DFT results

We ran DFT-r2SCAN on RuWO4 (ruthenium tungsten oxide) [Cmmm] (m/n superlattice, m = 1, n = 1) and found that its mean distance from W to its 6 nearest neighbours is 1.970 Å.